| Formula | System | Functional | Remark | Energy of the adsorbed products relative to the separated reactants [eV] | E(separated products) − E(separated reactants) [eV] | Product desorption energy [eV] |
|---|---|---|---|---|---|---|
| aminated monoclinic HfO2(001), with 3.8 bridging NH2 and 3.8 bridging OH per nm² | reaction N-H* + MoO2Cl2 → N-MoO2Cl* + HCl, 1.06 nm² cell | HSE06-D3(BJ)//r2SCAN+rVV10 | not checked against measurements; the slab has a lower form | -1.31 | -0.72 | 0.60 |